Calculations on monoclinic CoGaSn (C2/m, no. 12) with DFT-r2SCAN yield a bare plasma frequency ωpl of 3.16 eV, an rms Fermi velocity ⟨v_F²⟩^(1/2) of 4.30 ×10⁵ m/s, a ρ0 × λ of 22.3 ×10⁻¹⁶ Ω m², a ħω_p,min of 2.20 eV, a Drude plasma energy (maximum over directions) of 3.98 eV and a ρλ product along the best axis of 14.8 ×10⁻¹⁶ Ω m².